Calculated properties

Task: estimate the transition-state theory on HSE06-D3(BJ)//r²SCAN+rVV10 with a ωB97M-V cluster correction result for the etch step (*O)2SiF2 + CHF3(g) → (*O)SiF3 + *OCHF2 (CHF3 breaking the Si-O back bond; once the site has reacted with 1 HF) on SiO2(101) (α-cristobalite, 4.9 F/nm²) (1.63 nm² cell) (remark: r2SCAN+rVV10 missed its lab check on barriers).
Answer: base-10 logarithm of the reaction rate in s⁻¹ per unoccupied site, starting from the gaseous reactant at 1 Torr and 25 °C -43.6, base-10 logarithm of the reaction rate in s⁻¹ per unoccupied site, starting from the gaseous reactant at 1 Torr and 250 °C -24.3, base-10 logarithm of the reaction rate in s⁻¹ per unoccupied site, starting from the gaseous reactant at 1 Torr and 600 °C -13.8, log base 10 of the per-second reaction rate constant of the adsorbed species at 25 °C -35.8 and log base 10 of the per-second reaction rate constant of the adsorbed species at 250 °C -15.5

Task: estimate the transition-state theory on HSE06-D3(BJ)//r²SCAN+rVV10 with a CCSD(T) cluster correction result for the reaction GeCl2(g) + Cl* → GeCl3* (insertion in a surface bond) at a surface Si atom on (001)-oriented silicon with a chemisorbed chlorine adlayer (2×1 reconstruction) (2.36 nm² cell) (remark: not checked against measurements).
Answer: base-10 logarithm of the forward reaction rate (s⁻¹ per vacant site) for the gaseous reactant at 1 Torr and 400 °C -4.7, base-10 logarithm of the forward reaction rate (s⁻¹ per vacant site) for the gaseous reactant at 1 Torr and 600 °C -3.3, base-10 logarithm of the forward reaction rate (s⁻¹ per vacant site) for the gaseous reactant at 1 Torr and 800 °C -2.4, base-10 logarithm of the forward reaction rate (s⁻¹ per vacant site) for the gaseous reactant at 1 Torr and 1000 °C -1.8, base-10 log of the elementary-step rate constant, in s⁻¹, from the adsorbed initial state at 400 °C 3.8 and base-10 log of the elementary-step rate constant, in s⁻¹, from the adsorbed initial state at 600 °C 5.6

Q: What does transition-state theory on r²SCAN+rVV10 give for the reaction GeCl4(g) → GeCl3* + Cl* (dissociative adsorption; GeCl3 goes to the Si atom and Cl to the Ge atom) at neighbouring atoms of two dimers in one row (bare Si and bare Ge) on H/Si(001)-(2×1), H-covered everywhere but the reaction site (2.36 nm² cell) (remark: this method missed its lab check on barriers; a lower path may exist)?
A: The log₁₀ of the rate of crossing the barrier from the gas, per free site, in s⁻¹, at p = 1 Torr and T = 400 °C is 2.6, the log₁₀ of the rate of crossing the barrier from the gas, per free site, in s⁻¹, at p = 1 Torr and T = 600 °C is 2.5, the log₁₀ of the rate of crossing the barrier from the gas, per free site, in s⁻¹, at p = 1 Torr and T = 800 °C is 2.5, the log₁₀ of the rate of crossing the barrier from the gas, per free site, in s⁻¹, at p = 1 Torr and T = 1000 °C is 2.5, the log10[k(400 °C)/s⁻¹], starting from the adsorbed state is 11.0 and the log10[k(600 °C)/s⁻¹], starting from the adsorbed state is 11.4.

Q: What does transition-state theory on rev-vdW-DF2//r²SCAN+rVV10 give for the etch step COF2(g) → COF (on 1 Ge) + F (on 1 Ge) (COF2 breaking its C-F bond) on bare Ge(100) slab with p(2×2) dimer buckling (1.28 nm² cell) (remark: not checked against measurements)?
A: The base-10 logarithm of the reaction rate in s⁻¹ per unoccupied site, starting from the gaseous reactant at 1 Torr and 25 °C is 4.1, the base-10 logarithm of the reaction rate in s⁻¹ per unoccupied site, starting from the gaseous reactant at 1 Torr and 250 °C is 2.4, the base-10 logarithm of the reaction rate in s⁻¹ per unoccupied site, starting from the gaseous reactant at 1 Torr and 600 °C is 1.7, the log base 10 of the per-second reaction rate constant of the adsorbed species at 25 °C is 9.5, the log base 10 of the per-second reaction rate constant of the adsorbed species at 250 °C is 10.9 and the log base 10 of the per-second reaction rate constant of the adsorbed species at 600 °C is 11.6.